1. tetragonal Pd-Cu-Al compound Pd5CuAl4 (No. 123): r²SCAN free-carrier plasma energy without interband screening 6.99 eV, minimum principal-axis bare plasma energy ħω_p,min 6.00 eV, position of the lowest plasmon resonance 17.24 eV, Q_LSP (−ε′/ε″) at 633 nm 1.4, percentage of solar radiation absorbed by an opaque slab 29 %, VLT (10 nm film) 49 %
2. tetragonal Sc-Os-Ga compound Sc2OsGa (No. 123): r²SCAN free-carrier plasma energy without interband screening 4.57 eV, minimum principal-axis bare plasma energy ħω_p,min 4.10 eV, position of the lowest plasmon resonance 1.25 eV, width Δ(ħω) of the transparency band above the plasmon 0.00 eV, percentage of solar radiation absorbed by an opaque slab 47 %, VLT (10 nm film) 17 %
3. monoclinic Zr-Rh-Pd compound Zr4RhPd3 (No. 6): r²SCAN free-carrier plasma energy without interband screening 2.91 eV, minimum principal-axis bare plasma energy ħω_p,min 2.73 eV, position of the lowest plasmon resonance 14.21 eV, Q_LSP (−ε′/ε″) at 633 nm 0.03, percentage of solar radiation absorbed by an opaque slab 44 %, VLT (10 nm film) 25 %
4. cubic Mg-Sn-Bi compound Mg8Sn4Bi (No. 221): r²SCAN free-carrier plasma energy without interband screening 4.99 eV, position of the lowest plasmon resonance 12.10 eV, percentage of solar radiation absorbed by an opaque slab 43 %, VLT (10 nm film) 17 %, mean imaginary dielectric constant ε₂ due to interband transitions at wavelengths of 800 to 2500 nm 18
5. rhombohedral strontium rhenium oxide (Sr3Re2O9) (No. 166): r²SCAN free-carrier plasma energy without interband screening 2.41 eV, minimum principal-axis bare plasma energy ħω_p,min 0.84 eV, position of the lowest plasmon resonance 1.73 eV, width Δ(ħω) of the transparency band above the plasmon 1.73 eV, percentage of solar radiation absorbed by an opaque slab 62 %, VLT (10 nm film) 98 %
6. tetragonal La-Y-Cu compound LaY3Cu2 (No. 123): r²SCAN free-carrier plasma energy without interband screening 3.96 eV, minimum principal-axis bare plasma energy ħω_p,min 2.70 eV, position of the lowest plasmon resonance 11.74 eV, Q_LSP (−ε′/ε″) at 633 nm 0.59, percentage of solar radiation absorbed by an opaque slab 36 %, VLT (10 nm film) 33 %
7. orthorhombic Sr-Zn-Al compound SrZnAl (No. 62): r²SCAN free-carrier plasma energy without interband screening 3.52 eV, minimum principal-axis bare plasma energy ħω_p,min 2.74 eV, position of the lowest plasmon resonance 11.48 eV, Q_LSP (−ε′/ε″) at 633 nm 0.05, percentage of solar radiation absorbed by an opaque slab 42 %, VLT (10 nm film) 21 %
8. tetragonal lanthanum palladium gold germanide (La2Pd3AuGe4) (No. 115): r²SCAN free-carrier plasma energy without interband screening 4.79 eV, minimum principal-axis bare plasma energy ħω_p,min 3.82 eV, position of the lowest plasmon resonance 12.70 eV, Q_LSP (−ε′/ε″) at 633 nm 0.09, percentage of solar radiation absorbed by an opaque slab 42 %, VLT (10 nm film) 33 %
9. tetragonal Y-Ti-Ta-Ir compound YTiTaIr2 (No. 119): r²SCAN free-carrier plasma energy without interband screening 3.75 eV, minimum principal-axis bare plasma energy ħω_p,min 3.44 eV, position of the lowest plasmon resonance 14.41 eV, percentage of solar radiation absorbed by an opaque slab 49 %, VLT (10 nm film) 32 %, width of the hyperbolic region 0.00 eV
10. monoclinic Pt-Cu-Zn compound Pt2CuZn4 (No. 14): r²SCAN free-carrier plasma energy without interband screening 6.06 eV, minimum principal-axis bare plasma energy ħω_p,min 4.63 eV, position of the lowest plasmon resonance 14.75 eV, Q_LSP (−ε′/ε″) at 633 nm 0.62, percentage of solar radiation absorbed by an opaque slab 33 %, VLT (10 nm film) 32 %
11. orthorhombic V-W-Mo compound VWMo4 (No. 65): r²SCAN free-carrier plasma energy without interband screening 7.23 eV, minimum principal-axis bare plasma energy ħω_p,min 7.05 eV, position of the lowest plasmon resonance 11.07 eV, Q_LSP (−ε′/ε″) at 633 nm 0.01, percentage of solar radiation absorbed by an opaque slab 35 %, VLT (10 nm film) 16 %
12. Sr3Au2Zn3 (Cmcm): r²SCAN free-carrier plasma energy without interband screening 3.19 eV, minimum principal-axis bare plasma energy ħω_p,min 2.22 eV, position of the lowest plasmon resonance 8.91 eV, Q_LSP (−ε′/ε″) at 633 nm 1.2, percentage of solar radiation absorbed by an opaque slab 30 %, VLT (10 nm film) 45 %
13. tetragonal scandium zirconium ruthenium boride (Sc2ZrRu5B2) (No. 127): r²SCAN free-carrier plasma energy without interband screening 3.62 eV, minimum principal-axis bare plasma energy ħω_p,min 2.57 eV, position of the lowest plasmon resonance 13.61 eV, percentage of solar radiation absorbed by an opaque slab 42 %, VLT (10 nm film) 27 %, width of the hyperbolic region 0.00 eV
14. cubic Rh-Cu compound RhCu3 (No. 221): r²SCAN free-carrier plasma energy without interband screening 5.13 eV, Q_LSP (−ε′/ε″) at 633 nm 0.53, percentage of solar radiation absorbed by an opaque slab 32 %, VLT (10 nm film) 26 %, mean imaginary dielectric constant ε₂ due to interband transitions at wavelengths of 800 to 2500 nm 41
15. Ba2Pd6SbP (R-3m): r²SCAN free-carrier plasma energy without interband screening 2.78 eV, minimum principal-axis bare plasma energy ħω_p,min 2.27 eV, position of the lowest plasmon resonance 9.77 eV, percentage of solar radiation absorbed by an opaque slab 52 %, VLT (10 nm film) 30 %, width of the hyperbolic region 0.00 eV
16. monoclinic molybdenum arsenide (Mo2As3) (No. 12): r²SCAN free-carrier plasma energy without interband screening 2.11 eV, minimum principal-axis bare plasma energy ħω_p,min 1.59 eV, position of the lowest plasmon resonance 21.97 eV, percentage of solar radiation absorbed by an opaque slab 52 %, VLT (10 nm film) 26 %, width of the hyperbolic region 0.00 eV